With r2SCAN+rVV10, we obtain for acetylacetone (enol) adsorbed on fluorinated α-Al2O3(0001), with 15.3 bridging F per nm² (coverage 0.73 per nm², intact) a surface deformation energy of 0.01 eV, an E_def(adsorbate) of 0.00 eV, an interaction energy (E_int) of the distorted fragments, adsorbate and surface of -0.48 eV and a nonlocal vdW term of the adsorption energy of -0.34 eV.

With r2SCAN+rVV10, we obtain for Zr(NEtMe)4 adsorbed on bare Cu(111) (coverage 0.67 per nm², intact) a surface deformation energy of 0.37 eV, an E_def(adsorbate) of 0.98 eV, an interaction energy (E_int) of the distorted fragments, adsorbate and surface of -3.38 eV and a nonlocal vdW term of the adsorption energy of -1.31 eV.

Calculations on ClF3 on the siloxane-terminated α-quartz SiO2(0001) surface (coverage 0.70 per nm², intact) with r2SCAN+rVV10 yield a surface deformation energy of 0.01 eV, an E_def(adsorbate) of 0.00 eV, an interaction energy (E_int) of the distorted fragments, adsorbate and surface of -0.36 eV, a nonlocal vdW term of the adsorption energy of -0.17 eV, a ΔZPE of adsorption of 0.02 eV and a highest normal-mode wavenumber of the adsorbate in the harmonic approximation of 739 cm^-1.

Calculations on HF on aminated m-HfO2(001) with 3.8 nm⁻² of bridging NH2 and 3.8 nm⁻² of bridging OH (coverage 0.95 per nm², intact) with r2SCAN+rVV10 (remark: the surface is metastable, as it has a lower form; at best metastable, as a reacted form is lower in r2SCAN+rVV10) yield a surface deformation energy of 0.09 eV, an E_def(adsorbate) of 0.06 eV, an interaction energy (E_int) of the distorted fragments, adsorbate and surface of -0.64 eV, a nonlocal vdW term of the adsorption energy of -0.09 eV, a ΔZPE of adsorption of 0.08 eV and a highest normal-mode wavenumber of the adsorbate in the harmonic approximation of 3087 cm^-1.